Simulation summary

Task: estimate the rev-vdW-DF2 result for Cu(Me-amd) adsorbed on Al-terminated θ-CuAl2(001) precovered with 6.2 C2H5 per nm² (1.46 nm² cell, Me-amd: N,N'-dimethylacetamidinate) (remark: the surface itself rearranges; the layer rearranges into a higher form than its reference, and a lower one may exist; the layer has a lower arrangement that the search missed).
Answer: q_Bader(ads) -1.19 e, adsorption-induced work function change -0.55 eV and highest harmonic vibrational frequency of the adsorbate 3094 cm^-1

Task: estimate the HSE06 result for a Cr atom occupying an Al lattice site in α-Al2O3 (R-3c) (charge -1, spin 2, about C1 symmetry, nucleus: O with 3 Al at 1.80 to 1.92 Å and 1 Cr at 2.20 Å, 2.2 Å from the atom with the most spin).
Answer: principal component of A(¹⁷O) with the smallest absolute value -10.5 MHz, principal component of A(¹⁷O) with the second-largest magnitude -10.7 MHz, largest-magnitude principal value of the ¹⁷O hyperfine tensor -15.2 MHz and core-polarisation term of the isotropic ¹⁷O HFCC 0.94 MHz

Task: estimate the HSE06 result for interstitial oxygen close to the interface of SiO2 with the (001) face of silicon (model 3) (amorphous SiO2 layer, 2.4 Å away from interface 1, bonded to 2 silicon atom(s) when the charge is 0 and 2 when it is -2) (remark: one site in one model; the defect moves or rebonds away from this site).
Answer: net spin moment, q = 0 0.00 Bohr magnetons, nearest-neighbour distance of the O atom (O–Si), q = 0 1.614 Å and Q(O) from IAO analysis, charge state 0 -0.93 e

Q: What does RPBE + harmonic transition-state theory on rescaled r²SCAN geometries and vibrations give for He diffusing interstitially in AlTi (P4/mmm) (along [001], the fastest diffusion direction) (remark: not checked against measurements; run without spin, though r2SCAN would give the crystal moments; most of the impurity would be trapped at vacancies, so a measured diffusivity would be lower)?
A: The base-10 logarithm of the diffusivity D (m²/s) at 100 °C is -9.7, the base-10 logarithm of the diffusivity D (m²/s) at 400 °C is -8.1, the base-10 logarithm of the diffusivity D (m²/s) at 800 °C is -7.4, the Arrhenius activation energy Ea of diffusion at 400 °C is 0.25 eV and the log10 of the diffusion pre-exponential factor D0 (m²/s) at 400 °C is -6.2.

Q: What does optB88-vdW//rev-vdW-DF2 give for PH2 adsorbed on the Al/Ru termination of RuAl(110) (remark: the same calculation in rev-vdW-DF2 missed its lab check)?
A: The energy of formation from PH3(g) and H2(g) is -1.99 eV.

Task: estimate the PBEsol ΔSCF on r²SCAN+rVV10 geometries result for an N atom (bonded to H and 2 C, and to Hf of the surface) of intact adsorbed HNEt2 on a-HfO2 functionalized with OH at 6.7 groups/nm² (θ = 0.84 nm⁻²) (remark: not checked against measurements; one small patch, and a learned potential made the glass).
Answer: core-level N 1s binding-energy shift (relative to N bonded to H and 2 C in gaseous HNEt2) -0.21 eV

Q: What does HSE06-D3(BJ)//r²SCAN+rVV10 give for the etch step HBr(g) → Br (on 1 Zr) + H (on 1 O), with the surface's Zr-F and Zr-F formed, and O-Zr and Zr-F parted (HBr splitting its H-Br bond, starting over Zr and O) on fluorinated monoclinic-phase ZrO2(-111), surface F density 18.0 nm⁻² (computational cell spanning 1.33 nm² in the surface plane) (remark: not checked against measurements; the surface is metastable, as it has a lower form)?
A: The E_ads = E(surface + reactant) − E(surface) − E(reactant) is -0.40 eV and the reaction energy from separated reactants to product is 0.49 eV.

Q: What does RPBE//rev-vdW-DF2 give for AlF* on Rh(100) (1.16 nm² of surface per periodic cell) (remark: not checked against measurements)?
A: The average adsorption energy per adsorbate at a coverage of 12.0 nm⁻² (negative if bound) is -3.15 eV and the average adsorption energy per adsorbate at a coverage of 13.8 nm⁻² (negative if bound) is -3.00 eV.

Q: What does HSE06 give for Cl on O's site in a stack of amorphous HfO2 between TiN(001) electrodes (in a-HfO2, 8.5 Å from the outermost atomic plane of the electrode at interface 1, coordinated by 3 Hf, 8.6×10¹³ cm⁻²) (remark: one site in one model)?
A: The defect charge state with EF aligned to the electrode Fermi level is 1 e, the number of electrons the electrode gains from the defect, from Bader analysis is 0.48, the length of the shortest bond formed by the Cl atom, with Hf is 2.560 Å and the net atomic charge of Cl from Bader analysis is -0.72 e.

Q: What does harmonic transition-state theory on optB88-vdW//rev-vdW-DF2 give for the reaction ScCl3* + Si* → ScCl2* + SiCl* on Sc/Si-terminated ScSi(010) (axes c < a < b) (remark: the same calculation in rev-vdW-DF2 missed its lab check on barriers; a bond is so stretched that an adsorbate may be little more than its pieces; close to its periodic image, so may depend on the cell's size)?
A: The log10 of the reverse rate coefficient in s⁻¹ per surface site at 300 °C, for unit coverages of the reacting species is 5.3.

Task: estimate the r2SCAN result for an O atom (bonded to 1 Ga and 2 Zn; 2.84 Å from the defect) at interstitial H (charge +1; as a hydroxyl; nearest metals Ga at 2.5 Å, Zn at 2.5 Å, Zn at 2.6 Å, In at 2.8 Å and Ga at 3.0 Å) in a-In–Ga–Zn–O with cation ratio In:Ga:Zn = 1:2:1 (remark: such values missed their lab check; a learned potential made the glass).
Answer: electric quadrupole coupling constant C_Q of the O-17 nucleus 5.25 MHz and quadrupolar asymmetry parameter ηQ 0.62

Q: What does r²SCAN+rVV10 give for hydroxylated bixbyite Y2O3(111), with 3.1 bridging OH per nm², after replacing 0.5 OH per nm² by Br (1.94 nm² cell)?
A: The number of back bonds broken in the simulation cell is 0.

Task: estimate the HSE06 result for Li-doped, O-deficient tetragonal Hf0.5Zr0.5O2 (P42/nmc) with Li on 6.25% of cation sites and compensating vacancies on 4.69% of O sites (0 GPa, Hf15Zr15Li2O61 quasirandom supercell, single configuration) (remark: not checked against measurements; the tetragonal cell is distorted, and is tetragonal only on average; nearer to cubic than to tetragonal).
Answer: theoretical E_gap (counting any defect levels) 5.60 eV

Q: What does r2SCAN give for a free-standing wire, 0.96 nm across and running along [110], of ZrAl3 (I4/mmm) (D0₂₃ structure, 24 atoms per repeat unit, composition Al18Zr6) (remark: magnetic here, unlike the bulk, perhaps spuriously)?
A: The mean relative bond-length change Δd/d0 on relaxing the ideal bulk-truncated structure is -1.1 % and the greatest width of the nanowire between atomic centres is 8.4 Å.

Q: What does PBEsol on r²SCAN geometries give for an extra Y atom in amorphous Si2N2O (charge +1, mean over cells) (remark: not checked against measurements; a learned potential made the glass; the guest binds to a flaw of the glass in some cells; a lower path may be missing; the glass settles at the lowest site, which raises the barrier)?
A: The diffusion barrier for 10 Å of travel starting at the global-minimum site is 4.61 eV.

Task: estimate the r2SCAN result for a Ga atom (bonded to 5 O; to 4 O without the defect; 2.76 Å from the defect) at an O vacancy holding one H (charge -1; as H on metal; the missing O was bonded to 2 In and 1 Zn; nearest metals In at 1.5 Å, In at 1.8 Å, Zn at 2.1 Å, Ga at 3.3 Å and Zn at 3.5 Å) in low-density a-InGaZnO4 model with ρ = 5.24 g·cm⁻³ (remark: such values missed their lab check; a learned potential made the glass; it may ionize in a larger cell; metals trap two of the electrons, and in HSE06 such forms are almost never as stable as charge +1).
Answer: C_Q (e²qQ/h) of ⁷¹Ga -21.9 MHz and quadrupolar asymmetry parameter ηQ 0.47

Task: estimate the HSE06 result for an Au atom occupying an Al lattice site in wurtzite AlN (charge -1, spin 1/2, about C3v symmetry, nucleus: N with 3 Al at 1.86 Å and 1 Au at 2.15 Å, 2.15 Å from the atom with the most spin).
Answer: ¹⁴N principal hyperfine coupling constant (smallest in magnitude) 5.97 MHz, nitrogen-14 hyperfine interaction tensor eigenvalue with the middle absolute value 5.97 MHz, principal ¹⁴N hyperfine coupling constant of largest magnitude 51.8 MHz and core-polarization correction to the ¹⁴N Fermi-contact hyperfine coupling -15.1 MHz

Task: estimate the HSE06 on r²SCAN geometries result for a Ga atom (bonded to 4 O; 2.35 Å from the defect) at an O vacancy holding two H (charge +2; as one H on metal and a hydroxyl; the missing O was bonded to 2 Ga and 1 Zn; nearest metals Ga at 1.7 Å, Zn at 2.0 Å, Ga at 2.5 Å, Zn at 2.9 Å and Ga at 3.1 Å) in amorphous Ga-Zn-O with Ga:Zn = 2:1 (remark: such values missed their lab check; a learned potential made the glass; includes a lasting rearrangement of the glass).
Answer: C_Q (e²qQ/h) of ⁷¹Ga 15.4 MHz

Q: What does r²SCAN+rVV10 give for zinc-blende-type AlN alloyed with Mg and Zr at cation fractions of 12.5% and 12.5%, respectively (0 GPa, Al36Mg6Zr6N48 quasirandom supercell, single configuration) (remark: not checked against measurements)?
A: The energy relative to the wurtzite phase is 117.5 meV per formula unit.

Task: estimate the harmonic transition-state theory on rev-vdW-DF2 result for the surface reaction Al(CH3)(ads) + H(ads) → Al(ads) + CH4(ads) on Pt(111) (remark: this method missed its lab check on barriers).
Answer: log10 k_fwd (s⁻¹ per site, unit coverages) at 200 °C -3.5, log10 k_fwd (s⁻¹ per site, unit coverages) at 300 °C -0.8, log10 k_fwd (s⁻¹ per site, unit coverages) at 400 °C 1.2 and log10 of the reverse rate coefficient in s⁻¹ per surface site at 300 °C, for unit coverages of the reacting species 4.7

Q: What does r²SCAN+rVV10 give for a surface O atom (bonded to H and 2 Zn; 0.2 Å above the adsorbate-free surface's top heavy atom; one of 2 alike) beside the adsorbed product of the step O-H* + AlMe2(OiPr) → O-AlMe(OiPr)* + CH4 on hydroxylated wz-ZnO(0001) (5.6 μ-OH nm⁻²) (θ = 0.92 nm⁻²) (remark: the slab has an unscreened polarization field; the product may have lower forms)?
A: The r(O-H) is 0.96 Å, the O-Zn bond length (min) is 2.04 Å and the longest O–Zn bond length is 2.05 Å.

Q: What does RPBE//r²SCAN+rVV10 give for the etch step (*O)SiF3 + HCl(g) + NH3(g) → *OH + NH3(g) + SiClF3(g) (HCl breaking the last Si-O back bond, with NH3 as the proton's relay; once the site has reacted with 2 HF) on SiO2 (amorphous, OH surface density 4.1/nm²) (scission of the 1.60 Å bond at the Si with starting bonds Si-F 1.56, 1.57, 1.57 Å and Si-O 1.60 Å, in-plane cell area 1.45 nm²) (remark: not checked against measurements; a proton is already shared or passed in the adsorbed state; one patch of a glass that a learned potential made; one site of one small amorphous model; the surface is metastable, as it has a lower form)?
A: The pre-reaction coadsorption energy of the two molecules (negative values indicate binding) is -0.76 eV.

Task: estimate the r²SCAN+rVV10 result for wz-AlN:Be,Sn with 12.5% Be and 12.5% Sn as percentages of all cation sites (stress-free, one Al36Be6Sn6N48 SQS, homogeneous ferroelectric reversal along the path through the layered-hexagonal nonpolar reference) (remark: not checked against measurements).
Answer: polarization reversal barrier 275.3 meV per formula unit, E_reversed − E_initial (dopants fixed in place) -2.5 meV per formula unit and half the switched polarization along c 133.2 μC/cm²

Task: estimate the ωB97M-V/SMD//B3LYP-D4 with no outer waters result for the aqueous conversion of [Ce(H2PO2)(H2O)7]²⁺ (dodecahedral, doublet, ligand bound by 1 O) to [Ce(H2PO2)(H2O)6]²⁺ (pentagonal bipyramidal, doublet, ligand bound by 1 O) (balanced by liquid water; ligand, in any protonation state: hypophosphite) (remark: not checked against measurements).
Answer: ΔG⦵ at 25 °C 12.0 kJ mol⁻¹